Q: What does r2SCAN give for the cesium zinc tin telluride Cs2Zn2SnTe4 (C2/m)?
A: The ρ is 5.192 g/cm3, the average nearest-neighbor distance ⟨d_NN⟩ is 2.975 Å, the lattice parameter a is 17.07 Å, the b lattice parameter is 4.541 Å, the cell length c is 8.959 Å and the angle between the a and c axes of the conventional cell is 109.2 degrees.

Task: estimate the BLYP result for the palladium platinum silicide PdPtSi (F-43m).
Answer: lowest optical-branch frequency at the BZ center (negative for an imaginary mode) 149.1 cm^-1

Q: What does HSE06+D3 give for YClBr2 (C2/m) (+2.25% biaxial (001) strain at constant perpendicular cell length)?
A: The theoretical direct band gap is 5.455 eV, the strain-induced change in total energy is 3.784 meV/atom and the direction-averaged in-plane stress σ_ip (positive for tension) is 0.828 GPa.

Q: What does HSE06 give for Ga2PBi (I-42d)?
A: The mean atomic volume is 25.4 Å³ per atom.

Task: estimate the r2SCAN result for Au3Cu5 intermetallic (Cmmm) (pressurized to 12 GPa) (remark: without LO-TO splitting).
Answer: top zone-centre optical mode 241 cm^-1

Q: What does optPBE-vdW give for TiZrAg (I4mm)?
A: The electronic DOS in a window of about ±0.2 eV centered on the Fermi energy is 0.801 states/eV per atom and the mean Fermi speed is 3.056 10⁵ m/s.

Q: What does LDA give for the lead tantalum oxide PbTa2O6 (P4/mmm)?
A: The G_VRH is 94.47 GPa, the E_VRH is 248.9 GPa, the C11 is 459.2 GPa, the C12 is 80.89 GPa and the C13 is 134.5 GPa.

Task: estimate the r2SCAN result for K2ScSbTe2S2 (P2/m).
Answer: ΔH_f -1.15 eV atom⁻¹

Task: estimate the PET-OMAD-S (machine-learned potential) result for Zn8SeTe7 (P3m1) (-1% isotropic strain within the (10-10) plane).
Answer: lowest optical-branch frequency at the BZ center (negative for an imaginary mode) 20.27 cm^-1

Task: estimate the OFR2 result for the francium barium strontium fluoride Fr2BaSrF6 (Fm-3m).
Answer: effective mass of electrons 0.41 m_0

Task: estimate the HISS result for the iridium palladium silicide IrPdSi2 (Pmc21).
Answer: theoretical band-gap energy 0.00 eV

Q: What does HSE06 give for LaPtAl4Ge2 (R-3m)?
A: The mean atomic volume is 20.4 Å³ per atom.